| Crystal | Symmetry | Functional | Calculated band gap [eV] |
|---|---|---|---|
| YAgOSe | R-3m | DSH+SOC | 1.88 |